Computed values

Q: What does revTPSS give for Cu2S2SiTe in Imm2 (at p = 4 GPa)?
A: The computed lowest direct bandgap is 1.013 eV.